Crystal; Space group; Method; Formation enthalpy [eV atom⁻¹]
In4AlP5; Imm2; DFT-PBE; -0.31
tetragonal MoVN2; P4/mmm; SevenNet-l3i5 (machine-learned potential); -0.53
orthorhombic ZrGeSiN4; I2_12_12_1; DFT-PBEsol; -0.94
rhombohedral LaScO3; R3c; DFT-PBEsol; -3.62